Computed values

Ti2Pt3Ni3 in Pmmm, No. 47 (uniaxial strain ε = -0.5% along [010]) was studied in DFT (r2SCAN), where its volume equals 13.3 Å³ per atom. In2Ga3Al3As8 in P3m1, No. 156 ((10-10) in-plane biaxial strain of -2.4%) was studied in hybrid DFT (HSE06), where its volume equals 23.5 Å³ per atom. LaAu5 in P6/mmm, No. 191 was studied in DFT (LDA), where its volume equals 19.9 Å³ per atom. Within SOGGA11, Pb5SnZnSe7 in R3m (at 1.5 GPa) is found to have a volume of 25.9 Å³ per atom. Na4LiI5 in R-3m, No. 166 was studied in DFT (r2SCAN), where its volume equals 32.2 Å³ per atom. Zr3TiPt4Pd8 in I4/mmm, No. 139 was studied in EAM (force field), where its volume equals 16.8 Å³ per atom. NiAl2 in C2/m (-0.75% biaxial strain in the (100) plane) was studied in PET-MAD-S 1.6 (machine-learned potential), where its volume equals 13.2 Å³ per atom. Within GFN1-xTB (tight binding), TaNb9 in P4/mmm (-1% biaxial strain in the (001) plane) is found to have a volume of 18.6 Å³ per atom.